Calculated properties

Within HSE, an O vacancy occupied by a single H atom in amorphous In-Ga-Zn-O (In:Ga:Zn = 1:4:1) (mean over 3 sites with 1 In + 1 Ga + 1 Zn around the site) (remark: a learned potential made the glass; not checked against measurements) is found to have a ΔE‡ of the lowest-barrier hop from H on metal to hydroxyl, defect charge +1 of 1.41 eV.
Off-center substitutional F at the Si site in ZrSi<sub>2</sub> (zirconium disilicide) in Cmcm, orthorhombic (Si (4c), 1NN: Si, 2.39 Å) was studied in r²SCAN (remark: not checked against measurements), where its defect formation energy relative to the lowest-energy F site at the Zr-rich limit where a native defect becomes spontaneous equals 0.00 eV, its defect formation energy relative to the lowest-energy F site at the Si-rich limit where a native defect becomes spontaneous equals 1.00 eV and its formation energy above that of the most favorable F site, for chemical potentials at the middle of their allowed range equals 0.00 eV.
Within scalar-relativistic PBE0, a free pair of neutral germanium and barium atoms (lowest state found, E(AB) − E(A) − E(B)) (remark: not checked against measurements) is found to have an interaction energy ΔE<sub>int</sub> at 0.3 Å of 10430.1 eV, an interaction energy ΔE<sub>int</sub> at 0.35 Å of 7072.8 eV, an interaction energy ΔE<sub>int</sub> at 0.4 Å of 4913.0 eV, an interaction energy ΔE<sub>int</sub> at 0.45 Å of 3451.4 eV, an interaction energy ΔE<sub>int</sub> at 0.5 Å of 2505.6 eV and an interaction energy ΔE<sub>int</sub> at 0.6 Å of 1417.2 eV.
Within r²SCAN, Laves phase RbBi<sub>2</sub> (r²SCAN geometry) (remark: without dispersion, so weakly bound layers or chains may lie too far apart) is found to have a resistivity–mean free path product, constant-λ approximation of 14.8 ×10⁻¹⁶ Ω m².
The (201) surface of HfSi in Pnma (outer planes as cut: Hf/Hf/HfSi/Si at depths of 0.0/0.1/0.7/1.4 Å, axes: 6.9 × 3.8 × 5.2 Å) was studied in r2SCAN+rVV10//rev-vdW-DF2 (remark: not checked against measurements), where its E<sub>surf</sub> (at mid-range chemical potentials) equals 2.94 J/m2.
Within r2SCAN+rVV10//rev-vdW-DF2, the reaction Ni(CH2CHCH2)(Cp)* → Ni(CH2CHCH)(Cp)* + H* on Al/Ni-terminated NiAl(110) (remark: the same calculation in rev-vdW-DF2 missed its lab check) is found to have an activation energy from the adsorbed reactant of 0.89 eV and a transition-state energy relative to the gas-phase reactant of 0.23 eV.
Within HSE, tetragonal ZrO<sub>2</sub> in P42/nmc with Ge on 12.5% of cation sites, dopants filling adjacent cation planes in sequence, normal to b of the polar phase (Zr<sub>28</sub>Ge<sub>4</sub>O<sub>64</sub> periodic cell, no epitaxial constraint, relaxed lattice) (remark: the same calculation in r2SCAN+rVV10 missed its lab check) is found to have an average low-frequency dielectric constant at constant strain of 30.5, a lowest eigenvalue of the clamped static dielectric tensor of 21.3, a middle principal static relative permittivity at fixed strain of 34.6 and a maximum principal static dielectric constant, strain-clamped of 35.6.
The reaction Si-N + NH3 → Si-NH2 + H-N of one molecule with one Si-N bond in non-crystalline SiCN hydrogenated to 21 at.% H (cell formula Si<sub>46</sub>N<sub>32</sub>C<sub>26</sub>H<sub>28</sub>) (single representative site, d(Si–N) = 1.86 Å, attacked Si coordination: 2 N + 2 C, leaving N coordination: 3 Si, ∠Si–N–Si = 117° and 128° to the breaking bond) was studied in r2SCAN+rVV10 (remark: not checked against measurements; the glass is a bond-switching model; other bonds change too; this glass's gap and easiest reactions may be those of defects; counted from a lower form of the glass), where its energy of the unreacted molecule adjacent to the bond vs. the isolated molecule and guest-free glass equals -0.58 eV.
Within HISS, Si substituting for In near the a-Al<sub>2</sub>O<sub>3</sub>/a-In<sub>3</sub>GaZn<sub>2</sub>O<sub>8</sub> interface (a-In<sub>3</sub>GaZn<sub>2</sub>O<sub>8</sub> side of interface 1, d = 2.3 Å) (remark: one site in one model; shallow levels aren't counted) is found to have a Fermi-level-independent charge state in the band gap of amorphous In<sub>3</sub>GaZn<sub>2</sub>O<sub>8</sub> of 1 e.
Within r2SCAN+rVV10, a top La atom (originally bonded to 8 Cl) carrying 3 acac (the surface has 3 Cl fewer) on LaCl<sub>3</sub> (10-10) surface (periodic surface cell, 1.96 nm² in area) is found to have a Bader charge on La of 2.24 e, a net Bader charge of all ligands of -2.13 e, an outward displacement of the La atom of 0.32 Å, a minimum La-surface bond length of 2.98 Å and a number of surface atoms still bonded to the La atom of 5.
gaseous OsI3 (name: osmium triiodide) was studied in CCSD(T)//ωB97X-D3(BJ) (remark: not checked against measurements), where its VIE equals 8.18 eV, its IE_ad equals 7.89 eV and its EA_ad equals 3.22 eV.
The reaction O-H* + HfCl4 → O-HfCl3* + HCl at a full inhibitor layer of butylphosphonic acid (bound by BuPO3H2 + OH* → PC4H10O3* + H2O; 3.4 per nm²) on amorphous SiO2 with 4.1 OH per nm² (1.45 nm² cell, gas at 10 Pa) was studied in transition-state theory on HSE06-D3(BJ)//r2SCAN+rVV10 (remark: not checked against measurements; an unconfirmed saddle; one patch of a glass that a learned potential made; the separated products may be too high; the slab has a lower form; with estimated vibrations), where its log₁₀ of the net reaction rate per surface site (s⁻¹) at 150 °C, side reactions ignored equals -17.3, its log₁₀ of the net reaction rate per surface site (s⁻¹) at 250 °C, side reactions ignored equals -11.7 and its log₁₀ of the net reaction rate per surface site (s⁻¹) at 350 °C, side reactions ignored equals -7.8.
Within ωB97X-D3(BJ), the transition state of the gas-phase abstraction SiH(N(CH3)2)3 + H → Si(N(CH3)2)3 + H2 (on the doublet surface) is found to have an imaginary frequency magnitude of 894 1/cm, a q<sub>Hirshfeld</sub> (first reactant fragment) of 0.08 e and a net spin population (α − β) on the first reactant moiety of 0.47.
Within harmonic transition-state theory on RPBE//rev-vdW-DF2, the Al(CH<sub>3</sub>)<sub>3</sub>F* + TiF<sub>3</sub>* ⟶ Al(CH<sub>3</sub>)<sub>2</sub>F* + Ti(CH<sub>3</sub>)F<sub>3</sub>* step at the Al-terminated γ-TiAl (110) slab (remark: may include the slab's own magnetism; a lower minimum lies just before the saddle) is found to have a base-10 logarithm of the per-site forward rate constant in s⁻¹ at 200 °C and unit coverages of 3.7, a base-10 logarithm of the per-site forward rate constant in s⁻¹ at 300 °C and unit coverages of 5.3 and a base-10 logarithm of the per-site forward rate constant in s⁻¹ at 400 °C and unit coverages of 6.4.
A freestanding (001) thin film (t = 1.77 nm) of NbAs (niobium arsenide) in I4<sub>1</sub>md, tetragonal (asymmetric slab of 12 atomic layers, ordered H adlayer (8.3 atoms/nm²) on the Nb-terminated top surface, 300 K, transport along the lower-conductivity in-plane <100> direction) was studied in r²SCAN (remark: not checked against measurements; magnetic here, unlike the bulk, perhaps spuriously; functionals differ widely on its moments), where its ballistic conductance per unit width for a Fermi level shift of -0.2 eV equals 7.10 G₀/nm, its ballistic conductance per unit width for a Fermi level shift of -0.1 eV equals 6.22 G₀/nm, its ballistic conductance per unit width for a Fermi level shift of +0.1 eV equals 3.71 G₀/nm and its ballistic conductance per unit width for a Fermi level shift of +0.2 eV equals 3.46 G₀/nm.
An O atom (bonded to 2 Ga and 1 Zn; to 3 Ga and 1 Zn without the defect; 3.11 Å from the defect) at an O vacancy holding one H (charge +1; as H on metal; the missing O was bonded to 2 In, 1 Ga and 1 Zn; nearest metals In at 2.1 Å, In at 2.2 Å, Ga at 2.2 Å, Zn at 2.6 Å and Zn at 3.6 Å) in a-InGaZnO (In:Ga:Zn = 1:3:2) was studied in r²SCAN (remark: not checked against measurements; a learned potential made the glass; without the cell's charged background, about 0.2 eV higher per unit of positive charge; with the core hole its sign may differ), where its O 1s BE shift (initial state only) vs. mean O BE of the defect-free film equals 0.18 eV and its initial-state O 1s core-level shift (CLS) from the same atom's binding energy in the pristine structure equals 0.06 eV.